| Compound | Symmetry | Theory | Result | lab value |
|---|---|---|---|---|
| trigonal Co8Pt | P-31m | r2SCAN | largest atomic moment 2.00 μB; magnetisation 1.74 T; size of the spin polarisation at Fermi level 72 %; lead of parallel spins over the best other order 93 meV per magnetic atom | - |
| trigonal LiMnCrF6 | P321 | r²SCAN+U | largest atomic moment 4.24 μB; magnetisation 0.45 T; lead of parallel spins over the best other order -4 meV per magnetic atom | LiMnCrF6 (phase not stated): saturation moment per atom = 0.456 μB (4.2 K) |